Simulation summary

C7H13N3 [P-1]
functional: r²SCAN + spin-orbit coupling
energy separation of the spin-split valence bands: 0.00 meV
valence-band spin-splitting constant: 0.00 eV Å
energy separation of the spin-split conduction bands: 0.00 meV
coefficient α of the linear-in-k spin splitting in the conduction band: 0.00 eV Å

niobium(IV) oxide [I41/a]
functional: r²SCAN + spin-orbit coupling
energy separation of the spin-split valence bands: 0.00 meV
valence-band spin-splitting constant: 0.00 eV Å
energy separation of the spin-split conduction bands: 0.00 meV
coefficient α of the linear-in-k spin splitting in the conduction band: 0.00 eV Å

CaZnOS [Cmc21]
functional: r²SCAN + spin-orbit coupling
energy separation of the spin-split valence bands: 0.00 meV
energy separation of the spin-split conduction bands: 0.00 meV

C15H21NO3 [P21]
functional: r²SCAN + spin-orbit coupling
energy separation of the spin-split valence bands: 0.00 meV
energy separation of the spin-split conduction bands: 0.00 meV

C12H16N6O10 [P-1]
functional: r²SCAN + spin-orbit coupling
energy separation of the spin-split valence bands: 0.00 meV
valence-band spin-splitting constant: 0.00 eV Å
energy separation of the spin-split conduction bands: 0.00 meV
coefficient α of the linear-in-k spin splitting in the conduction band: 0.00 eV Å

FrICl6 [R-3m]
functional: r²SCAN + spin-orbit coupling
energy separation of the spin-split valence bands: 0.00 meV
valence-band spin-splitting constant: 0.00 eV Å
energy separation of the spin-split conduction bands: 0.00 meV
coefficient α of the linear-in-k spin splitting in the conduction band: 0.00 eV Å

CsPbPS4 [Pnma]
functional: r²SCAN + spin-orbit coupling
energy separation of the spin-split valence bands: 0.00 meV
valence-band spin-splitting constant: 0.00 eV Å
energy separation of the spin-split conduction bands: 0.00 meV
coefficient α of the linear-in-k spin splitting in the conduction band: 0.00 eV Å

BaH2I [Amm2]
functional: r²SCAN + spin-orbit coupling
energy separation of the spin-split valence bands: 4 meV
energy separation of the spin-split conduction bands: 0.00 meV